Simulation summary

When ScGaI in P-3m1 is calculated with r²SCAN+rVV10, the electronic density of states N(EF) with SO coupling is 0.23 per eV per atom.
When Ca₂Ni₄AlP₃ in P4̄m2, No. 115 is calculated with r2SCAN, the Fermi-level DOS projected onto Ca 3d orbitals (per eV per Ca atom) is 0.34, the Fermi-level DOS projected onto Ni 3d orbitals (per eV per Ni atom) is 0.69, the Fermi-level DOS projected onto Al 3p orbitals (per eV per Al atom) is 0.35 and the Fermi-level DOS projected onto P 3p orbitals (per eV per P atom) is 0.42.
When ScNbZn₁₇ in R3m, No. 160 is calculated with r2SCAN, the formation energy per atom is -0.1 eV/atom.
We ran r2SCAN on TiTaCrIr in F-43m and found that its interband part of Im ε(ω) at a photon energy of 0.5 eV is 32, its interband part of Im ε(ω) at a photon energy of 0.75 eV is 37, its interband part of Im ε(ω) at a photon energy of 1 eV is 29, its interband part of Im ε(ω) at a photon energy of 1.25 eV is 37, its interband part of Im ε(ω) at a photon energy of 1.5 eV is 50 and its interband part of Im ε(ω) at a photon energy of 2 eV is 44.
When InGe2TaO8 in I-4m2 is calculated with r2SCAN, the electric field gradient Vzz at In is 13.4 ×10²¹ V/m², the In quadrupolar asymmetry parameter ηQ is 0.00, the In quadrupolar coupling constant CQ (absolute value) is 251 MHz, the highest In NQR frequency is 41.8 MHz, the electric field gradient Vzz at Ta is 13.5 ×10²¹ V/m² and the Ta quadrupolar asymmetry parameter ηQ is 0.00.
When olivine-type Mn₂SnSe₄ is calculated with r²SCAN+rVV10, the me* (DOS) is 1.5 m_e, the Nc at room temperature is 4.5e+19 cm⁻³, the CB1–CB2 separation within the CBM spin channel is 0.17 eV, the hole eff. mass is 0.84 m_e, the density of states effective mass of holes is 1.7 m_e and the effective DOS Nv (T = 300 K) is 5.3e+19 cm⁻³.
When LiNdGe₂ in Pnma, No. 62 is calculated with r2SCAN (remark: metallic, and in good metals electrons carry most of the heat), the B/G is 1.36, the longitudinal speed of sound is 4.53 km/s, the shear-wave speed cs is 2.76 km/s, the average sound velocity is 3.05 km/s, the Debye temp. is 331 K and the κL,min is 0.74 W/m-K.
We ran r2SCAN on Mg₃ReN₄ in Pmn2₁, No. 31 and found that its mean net atomic charge of Mg from Bader analysis is 1.70 e, its mean net atomic charge of Re from Bader analysis is 2.11 e and its mean net atomic charge of N from Bader analysis is -1.80 e.
We ran HSE06 on Tl2Pd3(P2O7)2 in Imma and found that its calculated minimum direct energy gap is 3.46 eV, its calculated energy gap including spin-orbit interaction is 3.37 eV and its calculated direct band gap with SOC is 3.45 eV.
When CrO(PO₄) in P1̄, No. 2 is calculated with r²SCAN+U+rVV10, the shortest P–O bond length is 1.50 Å and the shortest Cr–O bond length is 1.55 Å.
When TmRe2 in P63/mmc is calculated with r2SCAN, the shortest Re–Re bond length is 2.61 Å and the shortest Tm–Re bond length is 3.11 Å.
When Ca₄PtZn in C2/c, No. 15 is calculated with r2SCAN (remark: elastically unstable), the elastic constant C44 is 9.0 GPa, the elastic constant C55 is 8.8 GPa, the elastic constant C66 is 0.9 GPa, the elastic constant C15 is 4.4 GPa, the elastic constant C25 is 1.1 GPa and the elastic constant C35 is -0.1 GPa.
We ran r2SCAN on Gd₃Pd₂ in P2₁/c, No. 14 and found that its 5d-projected electron count per Gd site in the occupied bands is 2.0, its barycentre of the filled part of the Gd 5d band referenced to the Fermi energy is -1.90 eV, its 4f-projected electron count per Gd site in the occupied bands is 7.0, its barycentre of the filled part of the Gd 4f band referenced to the Fermi energy is -5.59 eV, its 4d-projected electron count per Pd site in the occupied bands is 9.3 and its barycentre of the filled part of the Pd 4d band referenced to the Fermi energy is -3.46 eV.
When VOI2 in Immm is calculated with r²SCAN+U+rVV10, the formation energy per atom is -1.2 eV/atom.
When EuAgBi in P6₃/mmc, No. 194 is calculated with r²SCAN+rVV10, the Fermi-level DOS projected onto Eu 5d orbitals (per eV per Eu atom) is 0.13, the Fermi-level DOS projected onto Eu 4f orbitals (per eV per Eu atom) is 0.24, the Fermi-level DOS projected onto Ag 4d orbitals (per eV per Ag atom) is 0.011, the Fermi-level DOS projected onto Bi 6s orbitals (per eV per Bi atom) is 0.004 and the Fermi-level DOS projected onto Bi 6p orbitals (per eV per Bi atom) is 0.067.
We ran r2SCAN on CaCoRuP2 in I-4m2 and found that its free-carrier plasma energy without interband screening is 4.18 eV, its unscreened plasma energy (minimum over polarisation directions) is 4.06 eV, its lowest plasmon frequency is 19.45 eV, its fraction of incident sunlight absorbed by an opaque specimen is 48 %, its visible light transmittance of a 10 nm film is 28 % and its hyperbolic spectral bandwidth Δ(ħω) is 0.00 eV.
We ran r2SCAN on YZnGa in P6₃/mmc, No. 194 and found that its Fermi-level density of states is 0.39 per eV per atom.
We ran r2SCAN on La₃Pt₈Ga₃ in C2/m, No. 12 and found that its calculated energy gap including spin-orbit interaction is 0.00 eV.
We ran r2SCAN on Cu₃ScS₃ in R3̄, No. 148 and found that its incompressibility is 89 GPa.
When Li₄NiCuGa₂ in P4̄m2, No. 115 is calculated with r2SCAN, the interband part of Im ε(ω) at a photon energy of 3 eV is 4.1 and the interband part of Im ε(ω) at a photon energy of 5 eV is 5.9.
When Na₃CrCl₆ in P3̄1c, No. 163 is calculated with r²SCAN+U, the opposite-spin valence band edge below the VBM is 0.19 eV and the energy of the other spin channel's band edge above the conduction band minimum is 1.37 eV.
We ran r²SCAN+rVV10 on Co₂PdSe₆ in C2/m, No. 12 and found that its 3d-projected electron count per Co site in the occupied bands is 7.7, its barycentre of the filled part of the Co 3d band referenced to the Fermi energy is -1.64 eV, its 4d-projected electron count per Pd site in the occupied bands is 8.7, its barycentre of the filled part of the Pd 4d band referenced to the Fermi energy is -3.89 eV, its 4p-projected electron count per Se site in the occupied bands is 4.3 and its barycentre of the filled part of the Se 4p band referenced to the Fermi energy is -3.45 eV.
When Ba₄As₂BrCl in P2/m, No. 10 is calculated with r²SCAN+rVV10, the 5p-projected electron count per Ba site in the occupied bands is 6.0, the occupied Ba 5p band center relative to the valence band maximum is -12.92 eV, the 4s-projected electron count per As site in the occupied bands is 1.8, the occupied As 4s band center relative to the valence band maximum is -8.31 eV, the 4p-projected electron count per As site in the occupied bands is 5.0 and the occupied As 4p band center relative to the valence band maximum is -0.38 eV.
When Ce₃OsI₃ in P2₁/m, No. 11 is calculated with r²SCAN+rVV10, the splitting between the top valence band and the next same-spin band is 0.00 eV.
When Mn2AuC in P63/mmc is calculated with r2SCAN, the interband part of Im ε(ω) at a photon energy of 3 eV is 13 and the interband part of Im ε(ω) at a photon energy of 5 eV is 9.0.
When TiMn₃Rh₄ in P4/mmm, No. 123 is calculated with r²SCAN with spin–orbit coupling, the MAE per unit volume is -2.31 MJ/m³ and the magnetocrystalline anisotropy (MCA) is -0.55 meV per magnetic atom.
We ran r2SCAN on Hf₃Ni₂Si₃ in Cmcm, No. 63 and found that its electronic density of states N(EF) with SO coupling is 0.41 per eV per atom and its SOC-corrected cohesive energy is 6.05 eV/atom.
We ran r2SCAN on Y₃ScPt₁₂ in P4/mmm, No. 123 and found that its interband part of Im ε(ω) at a photon energy of 3 eV is 18 and its interband part of Im ε(ω) at a photon energy of 5 eV is 11.
We ran r2SCAN on Ca₂IrB₁₀ in Pbam, No. 55 and found that its formation energy per atom is -0.5 eV/atom.
We ran r²SCAN+rVV10 on Cs₂CuHgBr₆ in I4/mmm, No. 139 and found that its magnitude of the spin contribution to the copper magnetic moment in the presence of SOC is 0.43 Bohr magnetons.
When Ba₂CuF₆ in C2/m, No. 12 is calculated with r²SCAN+U, the mean Ba Bader volume is 22.1 Å3, the mean Cu Bader volume is 8.9 Å3 and the mean F Bader volume is 13.0 Å3.
When NaGeAs₃ in P2₁/m, No. 11 is calculated with r²SCAN+rVV10, the Ge quadrupolar coupling constant CQ (absolute value) is 50.0 MHz and the highest Ge NQR frequency is 8.33 MHz.